Simulation summary

formula, case, method, remark, result
rock salt AlN with Ca on 4.17% of the cation sites and Sn on 4.17% of the cation sites, "stress-free, one quasi-random Al44Ca2Sn2N48 cell", r2SCAN+rVV10, -, ECN of Al 5.9; average bond length of Al 2.034 Å; ECN of Sn 6.0; average bond length of Sn 2.123 Å; ECN of Ca 6.0; average bond length of Ca 2.227 Å
polar Pca2₁ ZrO₂ containing Al on 12.5% of cation sites together with compensating O-site vacancies on 3.12% of O sites, "(001) film at -2% biaxial strain, one quasi-random Zr28Al4O62 cell", r2SCAN+rVV10, the polar phase is strongly distorted, ECN of Al 5.2; average bond length of Al 1.885 Å; ECN of Zr 6.5; average bond length of Zr 2.119 Å; ECN of O 3.2; average bond length of O 2.081 Å
"h-BN-like Al₀.₇₅Sc₀.₂₅N with 6.25% Zr and 2.08% compensating vacancies on the cation sublattice, constrained to be planar", "clamped to the wurtzite phase's (0001) plane at -2% biaxial strain, one quasi-random Al32Sc12Zr3N48 cell", r2SCAN+rVV10, -, ECN of Al 3.3; average bond length of Al 1.815 Å; ECN of Sc 4.1; average bond length of Sc 2.021 Å; ECN of Zr 4.3; average bond length of Zr 2.029 Å
layered hexagonal (held flat) AlN with Y on 8.33% of the cation sites, "clamped to the wurtzite phase's (0001) plane at +2% biaxial strain, one quasi-random Al44Y4N48 cell", r2SCAN+rVV10, -, ECN of Al 3.8; average bond length of Al 1.880 Å; ECN of Y 4.7; average bond length of Y 2.169 Å; ECN of N 3.7; average bond length of N 1.887 Å
"zinc-blende-type AlN alloyed with Li and P at cation fractions of 8.33% and 8.33%, respectively", "stress-free, one quasi-random Al40Li4P4N48 cell", r2SCAN+rVV10, -, ECN of Al 3.8; average bond length of Al 1.879 Å; ECN of P 3.7; average bond length of P 1.671 Å; ECN of Li 3.8; average bond length of Li 1.993 Å
layered hexagonal (held flat) Al₀.₆₇Sc₀.₃₃N with As on 2.08% of the anion sites, "stress-free, one quasi-random Al32Sc16N47As cell", r2SCAN+rVV10, -, ECN of Al 4.3; average bond length of Al 1.969 Å; ECN of Sc 4.7; average bond length of Sc 2.117 Å; ECN of N 4.4; average bond length of N 2.009 Å
"Ca-Ti co-doped h-BN-like AlN (8.33% Ca, 8.33% Ti of cation sites), constrained to be planar", "clamped to the wurtzite phase's (0001) plane at -3% biaxial strain, one quasi-random Al40Ca4Ti4N48 cell", r2SCAN+rVV10, -, ECN of Al 3.2; average bond length of Al 1.774 Å; ECN of Ca 4.0; average bond length of Ca 2.112 Å; ECN of Ti 3.7; average bond length of Ti 1.866 Å
non-polar orthorhombic (Pbcn) HfO2 with Al on 6.25% of the cation sites and H on 3.12% of the anion sites, "stress-free, one quasi-random Hf30Al2O62H2 cell", r2SCAN+rVV10, -, ECN of Al 4.9; average bond length of Al 1.888 Å; ECN of Hf 5.8; average bond length of Hf 2.077 Å; ECN of O 2.9; average bond length of O 2.062 Å
"Zn-Si co-doped h-BN-like AlN (16.7% Zn, 16.7% Si of cation sites), constrained to be planar", "clamped to the wurtzite phase's (0001) plane at +1% biaxial strain, one quasi-random Al32Zn8Si8N48 cell", r2SCAN+rVV10, -, ECN of Al 3.5; average bond length of Al 1.839 Å; ECN of Zn 3.6; average bond length of Zn 1.941 Å; ECN of Si 3.4; average bond length of Si 1.725 Å
"zinc-blende-type AlN alloyed with Zn and Ge at cation fractions of 25% and 25%, respectively", "stress-free, one quasi-random Al24Zn12Ge12N48 cell", r2SCAN+rVV10, -, ECN of Al 3.9; average bond length of Al 1.885 Å; ECN of Ge 3.9; average bond length of Ge 1.872 Å; ECN of Zn 3.9; average bond length of Zn 2.008 Å
"In-Gd co-doped h-BN-like AlN (12.5% In, 12.5% Gd of cation sites), constrained to be planar", "stress-free, one quasi-random Al36In6Gd6N48 cell", r2SCAN+rVV10, -, ECN of Al 4.2; average bond length of Al 1.955 Å; ECN of Gd 4.7; average bond length of Gd 2.258 Å; ECN of In 4.7; average bond length of In 2.173 Å
zb-AlN with 8.33% P on the anion sublattice, "stress-free, Al48P4N44 cell", r2SCAN+rVV10, -, ECN of Al 3.8; average bond length of Al 1.914 Å; ECN of N 4.0; average bond length of N 1.905 Å; ECN of P 4.0; average bond length of P 2.232 Å
"Mg-Mo co-doped h-BN-like AlN (6.25% Mg, 2.08% Mo of cation sites), constrained to be planar", "stress-free, one quasi-random Al44Mg3MoN48 cell", r2SCAN+rVV10, -, ECN of Al 4.6; average bond length of Al 1.946 Å; ECN of Mg 4.8; average bond length of Mg 2.062 Å; ECN of Mo 4.6; average bond length of Mo 1.929 Å
layered h-AlN (constrained flat) doped with 4.17 cat.% Zn and with O on 4.17% of the anion sites, "stress-free, one quasi-random Al46Zn2N46O2 cell", r2SCAN+rVV10, -, ECN of Al 4.7; average bond length of Al 1.942 Å; ECN of Zn 4.8; average bond length of Zn 2.060 Å; ECN of N 4.7; average bond length of N 1.945 Å
cation-codoped polar orthorhombic Hf₀.₅Zr₀.₅O₂ containing Al (3.12% of cation sites) and P (3.12% of cation sites), "stress-free, one quasi-random Hf15Zr15AlPO64 cell", r2SCAN+rVV10, -, ECN of Al 5.6; average bond length of Al 1.961 Å; ECN of Hf 6.4; average bond length of Hf 2.119 Å; ECN of Zr 6.5; average bond length of Zr 2.135 Å
"Zn-Ti co-doped h-BN-like AlN (8.33% Zn, 8.33% Ti of cation sites), constrained to be planar", "clamped to the wurtzite phase's (0001) plane at -3% biaxial strain, one quasi-random Al40Zn4Ti4N48 cell", r2SCAN+rVV10, -, ECN of Al 3.2; average bond length of Al 1.763 Å; ECN of Zn 3.0; average bond length of Zn 1.845 Å; ECN of Ti 3.5; average bond length of Ti 1.831 Å